Calculated properties

At the DFT-r2SCAN level, the (10-11) surface of ZrAuGa in P-6m2 (ending in half a plane of Au over Zr) shows a work function of 4.0 eV.